crystal	symmetry	case	functional	remark	result	experiment
monoclinic SnGeSi<sub>2</sub>O<sub>8</sub>	Pm	+2% biaxial strain in the (010) plane	PBEsol	-	calculated E<sub>g</sub> 1.75 eV	-
NbTaMo2	Fm-3m	-	PBEsol	-	lattice parameter a 6.385 Å; ρ 11.88 g/cm³; mean nearest-neighbour (NN) spacing 2.765 Å; shortest Ta nearest-neighbour distance 2.765 Å; largest Ta–ligand distance in the first coordination shell 2.765 Å	-
quartz-type beryllium fluoride	P3<sub>1</sub>21	-	r2SCAN	-	calculated lowest direct band-gap energy E<sub>dir</sub> 9.557 eV	-
MoCdLa₂O₆	R-3, No. 148	-3% biaxial strain in the (0001) plane	PBE	-	DOS within ~0.2 eV of E<sub>F</sub> 0.463 states/eV per atom; spin polarisation in the vicinity of the Fermi level 100 %; largest local magnetic moment (spin contribution) 1.415 Bohr magnetons	-
w-boron nitride	-	-	PBE	-	elastic Debye temperature θ<sub>D</sub> 1894 K	Debye temperature = 1460 K (w-BN (wurtzite))
cubic ZrVCl<sub>6</sub>	Fm-3m	-	PBEsol	not the ground state	ρ 2.571 g/cm³; mean nearest-neighbour (NN) spacing 2.413 Å; lattice parameter a 9.715 Å; average distance from the V site to its 6 nearest neighbors 2.408 Å	-
TlI-type tin monosulfide	-	-	rev-vdW-DF2	-	ΔH<sub>f</sub> -0.59 eV atom⁻¹	SnS (Pnma): formation enthalpy = -100 kJ/mol (298 K)
alpha-BiI	C2/m	started as C2/m (form 2)	PBE+D3(BJ)	-	energy relative to the C2/m (form 1) phase 0.020 meV/atom	-
LaOBiS2	-	sheet	RPBE	-	electron affinity 4.21 eV	-
BaCaPd4Bi4	I4/mmm	-	PET-OMAD-S (machine-learned potential)	-	bulk modulus B<sub>0</sub> 59 GPa	-
wurtzite CdS	P63mc	+2% biaxial strain in the (10-10) plane	SevenNet-l3i5+D3(BJ) (machine-learned potential)	-	lowest zone-center optical phonon frequency (negative if imaginary) 35.28 cm^-1	-
orthorhombic LuYIn<sub>2</sub>O<sub>6</sub>	Imm2	-	r2SCAN+D3(BJ)	-	mean atomic volume 13.1 A^3/atom	-